Computed values

1. hydroxylated α-cristobalite SiO2(101) (single silanols, 4.9 OH/nm²), band of the O-H stretch of weakly hydrogen-bonded OH bonded to Si (the higher in wavenumber of 2 such; 2 modes per cell) at the reacting site before the step O-H* + SiMe3(NEt2) → O-SiMe2(NEt2)* + CH4, cell area 1.6 nm²: r2SCAN+rVV10 (remark: such values missed their lab check in r2SCAN+rVV10; rough for a hydrogen-bonded group) anharmonic wavenumber estimated from a Morse potential 3582 cm-1